DFT results

Crystal; Space group; System; Functional; Remark; Result
BaReF6; R-3m; (11-20) surface, 11.2 Å film; DFT-HSE06; -; "nearest-neighbor distance averaged over all atoms 2.055 angstrom; vertical distance between the film's topmost and bottommost nuclei 10.19 angstrom; shortest interatomic distance 1.936 angstrom"
CsGeTaS5; P-1; -; HSE12; -; calculated minimum direct energy gap 2.177 eV
Cd₄Hg₃Se₂Te₅; P1; -; DFT-HSE06; -; "calculated largest energy gap near the Fermi level 0.594 eV; calculated HOMO-LUMO energy gap ΔEHL 0.594 eV"
CuAl₈(110) surface; I4/mmm; slab thickness = 11.9 Å; rev-vdW-DF2; -; mean density of states in a window of roughly ±0.2 eV centred on EF 0.369 states/eV per atom
CsBeCl₃(110) surface; C2/m; slab thickness = 20.9 Å; DFT-HSE06; -; electron affinity (EA) 0.85 eV
Zn₈SSeTe₆; Pmm2; -; MN12-SX; -; "calculated largest energy gap near the Fermi level 1.872 eV; calculated HOMO-LUMO energy gap ΔEHL 1.872 eV"
ZrSSe; Pmn21; sheet, 1 layer; HSE06+D3; -; cleavage energy 0.23 J/m^2
RhPt₃; I4/mmm; -; DFT-PBEsol; -; average volume per atom 14.6 Å³/atom
Cu₃Al₄(112̄0) surface; R3̄m; slab thickness = 5.6 Å; EAM (force field); -; surface energy 1.34 J/m^2
RhAuCuZn(110) surface; F4̄3m; slab thickness = 10.6 Å; DFT-PBEsol; -; mean density of states in a window of roughly ±0.2 eV centred on EF 0.381 states/eV per atom
Sc7CoCl12; R-3; Ti substituting for Sc (next to 5 Cl and 1 Co), 1 in 14; DFT-HSE06; -; "cell parameter a 13.28 angstrom; unit-cell edge length c 9.248 angstrom; average distance from the impurity site to the 6 nearest atoms 2.592 angstrom; relative change in volume per atom -0.880 %"
CuTi₂Te₄; I4₁/amd; tin-on-titanium substitution, 1 out of 8; HSE12s; doubtful: the cells may be in different spin or electronic states, so their differences needn't come from the stated change; "cell spin magnetic moment 4.61 μ_B; largest local magnetic moment (spin contribution) 0.989 μ_B"
Na2NiVF7; Imma; neutral Ni vacancy, 44-atom cell; DFT-HSE06; "not the ground state; doubtful"; calculated largest energy gap near the Fermi level 0.899 eV
Hf₂BTe; R3̄m; neutral tellurium-on-boron antisite, 28 atoms per supercell, pure elements as reference; optB88-vdW; doubtful: it includes the strain energy of another functional's geometry; ΔEf 1.87 eV
Sr6AsPSb2; Pmm2; -; DFT-r2SCAN; -; electron effective mass m* 0.50 m_0
CuAu-ordered CuInS₂; -; germanium-on-copper substitution, 1 out of 8; DFT-r2SCAN; -; "cell parameter a 3.995 angstrom; unit-cell edge length c 5.524 angstrom; average distance from the impurity site to the 4 nearest atoms 2.622 angstrom; relative change in volume per atom 3.889 %"
SrS₃(100) surface; P4̄2₁m; slab thickness = 13.3 Å; DFT-r2SCAN; -; surface energy 0.42 J/m^2
TaMo₂CN₂(112̄0) surface; P6̄m2; slab thickness = 4.3 Å; DFT-HSE06; doubtful: it includes the strain energy of another functional's geometry; surface energy 3.31 J/m^2
orthorhombic MgGeN₂; -; cobalt-on-germanium substitution, 1 out of 8; r²SCAN+rVV10; -; "cell spin magnetic moment 5 μ_B; largest local magnetic moment (spin contribution) 2.930 μ_B"
alpha-FeSi₂; -; chromium-on-iron substitution, 1 out of 8; HSE12; -; mean density of states in a window of roughly ±0.4 eV centred on EF 0.101 states/eV per atom
TiSiO₄; P6₃mc; neutral copper interstitial, 36 atoms per supercell, pure elements as reference; DFT-PBEsol; -; ΔEf 3.65 eV
HfNiSi2; P4/nmm; -; DFT-r2SCAN; -; ΔHf -0.62 eV per atom
Cs₂PbF₂Cl₂(100) surface; I4/mmm; slab thickness = 9.7 Å; DFT-HSE06; -; calculated minimum direct energy gap 5.025 eV
Y₂PdAuAl₄; Amm2; neutral missing yttrium atom (next to 10 Al, 2 Au, 3 Pd and 2 Y), 32-atom simulation cell; DFT-PBEsol; -; mean density of states in a window of roughly ±0.4 eV centred on EF 0.408 states/eV per atom